{"compound": "monoclinic HfO2", "space_group": "P21/c", "system": "Nb on Hf's site next to Zr on Hf's site, charge -1, spin 1, about C1 symmetry, nucleus: O with 3 Hf at 2.13 to 2.21 Å and 1 Nb at 2.22 Å, 2.22 Å from the atom with the most spin", "method": "DD-PBE0 on HSE06 geometries", "¹⁷O Fermi contact term [MHz]": 1.41, "anisotropic part b of the ¹⁷O hyperfine interaction (A∥ = a_iso + 2b) [MHz]": -1.68, "¹⁷O quadrupole coupling constant [MHz]": -0.77, "spin density integrated over the atom's Voronoi cell [electrons]": 0.063}
{"compound": "theta-alumina", "system": "Hf-vacancy pair (Hf_Al–V_O), charge 0, spin 1/2, on the Al site with 6 O at a mean 1.93 Å and the O site with 3 Al at a mean 1.79 Å, about Cs symmetry, nucleus: O with 3 Al at 1.79 to 2.03 Å and 1 Hf at 2.15 Å, 2.15 Å from the atom with the most spin, mean of 2 alike", "method": "PBEsol on HSE06 geometries", "¹⁷O Fermi contact term [MHz]": 0.03, "anisotropic part b of the ¹⁷O hyperfine interaction (A∥ = a_iso + 2b) [MHz]": -2.19, "¹⁷O quadrupole coupling constant [MHz]": -1.25, "spin density integrated over the atom's Voronoi cell [electrons]": 0.029}
{"compound": "tetragonal germanium dioxide", "system": "Mo replacing Ge (Mo_Ge), charge 0, spin 1, about D2h symmetry, nucleus: O with 3 Ge at 1.88 to 1.91 Å, 3.93 Å from the atom with the most spin, mean of 8 alike", "method": "HSE06 hybrid DFT", "¹⁷O Fermi contact term [MHz]": -0.92, "anisotropic part b of the ¹⁷O hyperfine interaction (A∥ = a_iso + 2b) [MHz]": -0.22, "¹⁷O quadrupole coupling constant [MHz]": 8.00, "asymmetry parameter η": 0.09, "spin density integrated over the atom's Voronoi cell [electrons]": 0.001, "p-projected spin magnetization within the atom's PAW sphere [electrons]": 0.001}
{"compound": "C-type yttrium oxide", "system": "F-N pair (F_O–N_O), charge -1, spin 1/2, about C1 symmetry, nucleus: O with 4 Y at 2.21 to 2.30 Å, 4.56 Å from the atom with the most spin", "method": "r2SCAN on HSE06 geometries", "remark": "this charge is never the stable one; in a test radical the isotropic part was over 25% off the all-electron value", "¹⁷O Fermi contact term [MHz]": -17.8, "anisotropic part b of the ¹⁷O hyperfine interaction (A∥ = a_iso + 2b) [MHz]": -3.91}
{"compound": "monoclinic zirconia", "system": "Rh replacing Zr (Rh_Zr), charge +2, spin 3/2, about C1 symmetry, nucleus: O with 1 Rh at 1.91 Å and 2 Zr at 2.11 to 2.19 Å, 1.91 Å from the atom with the most spin, mean of 2 alike", "method": "r2SCAN on HSE06 geometries", "remark": "a lower, rearranged state exists; in a test radical the isotropic part was over 25% off the all-electron value", "¹⁷O Fermi contact term [MHz]": -5.73, "anisotropic part b of the ¹⁷O hyperfine interaction (A∥ = a_iso + 2b) [MHz]": -6.73}
{"compound": "beta-Ga2O3", "space_group": "C2/m", "system": "Pd on Ga's site, charge -1, spin 1, on the Ga site with 6 O at a mean 2.00 Å, about Cs symmetry, nucleus: O with 2 Ga at 1.80 to 1.89 Å and 1 Pd at 2.16 Å, 2.16 Å from the atom with the most spin, mean of 2 alike", "method": "HSE06 hybrid DFT", "¹⁷O Fermi contact term [MHz]": -35.8, "anisotropic part b of the ¹⁷O hyperfine interaction (A∥ = a_iso + 2b) [MHz]": -8.97, "¹⁷O quadrupole coupling constant [MHz]": 4.47, "asymmetry parameter η": 0.87, "spin density integrated over the atom's Voronoi cell [electrons]": 0.101, "net s-electron spin within the atom's projector augmented-wave sphere [electrons]": 0.009}
{"compound": "alpha-quartz silica", "space_group": "P3_221", "system": "B-S pair (B_Si–S_O), charge +2, spin 1/2, about C1 symmetry, nucleus: O with 1 S at 1.58 Å and 1 Si at 1.74 Å, 1.58 Å from the atom with the most spin", "method": "DD-PBE0 on HSE06 geometries", "¹⁷O Fermi contact term [MHz]": -30.0, "anisotropic part b of the ¹⁷O hyperfine interaction (A∥ = a_iso + 2b) [MHz]": -32.1, "¹⁷O quadrupole coupling constant [MHz]": -9.99, "spin density integrated over the atom's Voronoi cell [electrons]": 0.172}
{"compound": "anatase titanium dioxide", "system": "Cr replacing Ti (Cr_Ti), charge +2, spin 1, about Cs symmetry, nucleus: O with 3 Ti at 1.92 to 1.99 Å, 4.35 Å from the atom with the most spin, mean of 2 alike", "method": "HSE06 hybrid DFT", "remark": "a lower, rearranged state exists; the ground state is unsure", "¹⁷O Fermi contact term [MHz]": -3.26, "anisotropic part b of the ¹⁷O hyperfine interaction (A∥ = a_iso + 2b) [MHz]": -2.50, "¹⁷O quadrupole coupling constant [MHz]": -1.17, "asymmetry parameter η": 0.75, "spin density integrated over the atom's Voronoi cell [electrons]": 0.027, "net s-electron spin within the atom's projector augmented-wave sphere [electrons]": 0.001}